DFT results

| compound | space group | method | calculated band gap [eV] |
|---|---|---|---|
| Sn5Ge4Si3 | P3m1 | r2SCAN+SOC | 0.0 |